First-principles data

Within r²SCAN ΔSCF on r²SCAN+rVV10 geometries, a surface Hf atom (bonded to 6 O, and to N of the adsorbate; 0.8 Å below the adsorbate-free surface's top heavy atom; one of 2 alike) beside intact adsorbed SiH2(NHtBu)2 on bare (-111) surface of monoclinic HfO2 (adsorbate coverage of 0.76 per nm²) (remark: its lab check passed, but had no case like this; at best metastable, as a reacted form is lower; less sure for a transition metal in a compound) is found to have a hafnium 4f7/2 core-electron binding energy shift (ΔCEBE) from the same level in the substrate of -0.04 eV, an initial-state part of BE(Hf 4f7/2) − BE(substrate Hf 4f7/2) of -0.08 eV and a ΔBE_final(Hf 4f7/2) vs. substrate peak of 0.04 eV.